Computed values

With GLLB-SC, we obtain for Ga₂PN (Pmc2₁, No. 26) a theoretical band gap of 0.69 eV.
With GW (G₀W₀@HSE06), we obtain for AgCuGa2Se4 (I-42m) (on the lattice of AgCuAl2Se4) a theoretical band gap of 0.97 eV.
With LC-ωPBE, we obtain for GaB₃Sb₂As₂ (Cm, No. 8) (-1% [010] uniaxial strain) a theoretical band gap of 4.91 eV.
Calculations on Rb2NaP (P63/mmc) (+1.5% biaxial strain in the (0001) plane) with DD-RSH-CAM yield a theoretical band gap of 1.12 eV.
Calculations on SrKTlO₂ (C2/m, No. 12) with evGW0@r2SCAN yield a theoretical band gap of 3.20 eV.
Calculations on chalcopyrite CdSnAs2 (I-42d) (+3% uniaxial strain along [110]) with HISS yield a theoretical band gap of 0.52 eV. In the lab, unstrained CdSnAs2 (chalcopyrite, I-42d) shows a band gap of 0.26 eV (0 K).
With HSE06, we obtain for CdPb₂SSe₂ (Cmc2₁, No. 36) a theoretical band gap of 1.62 eV.
Calculations on InSi₂ (R3̄m, No. 166) (lattice parameters set to InGa₂ values) with HSE12s yield a theoretical band gap of 0.00 eV.
Calculations on Y₃Ir₂Pd (P4/mmm, No. 123) with HSE06 yield a theoretical band gap of 0.00 eV.
With r2SCAN, we obtain for Ba2SrZr3O9 (P3m1) (on the lattice of Ba2SrTi3O9) a theoretical band gap of 4.08 eV.
Calculations on cesium hexafluoroosmate(V) (R3̄, No. 148) (-1.5% [11̄00] uniaxial strain) with r2SCAN0 yield a theoretical band gap of 5.03 eV.
With BEEF-vdW, we obtain for LaZrPd₂ (P4/mmm, No. 123) a theoretical band gap of 0.00 eV.